At the HSE06 hybrid DFT level, substitutional Pd on the Ti site at the TiSi(101)/Si(001) interface (1.69·10¹⁴ at./cm²) (remark: another sort of site lies lower; a lone dopant may differ; an idealized interface; the same calculation in r2SCAN failed its lab check) shows an energy relative to the main interface site (as an interstitial, in the interface) of -1.10 eV, an energy relative to the main interface site (in place of Ti, in the second atomic layer of TiSi) of 0.00 eV, an energy relative to the main interface site (in place of Ti, in the third atomic layer of TiSi) of -0.02 eV and an energy relative to the main interface site (in place of Ti, in the interior of TiSi) of -0.01 eV. At the r2SCAN+rVV10 level, a film of TiAl (101) on Cs2ZrCl6 (111) (remark: this method failed a lab check: work of separation) shows a work of separation of 0.33 J/m². According to r2SCAN+rVV10 with HSE06 band edges, Nb2AlC (10-10)/Ag2GeS3 (100) (remark: this method failed a lab check: a barrier's change between two metals on one substrate) has an electron barrier of 0.47 eV and a hole barrier of 1.15 eV. According to r2SCAN meta-GGA, the InP (100)–Re interface has an interface energy of 0.86 J/m².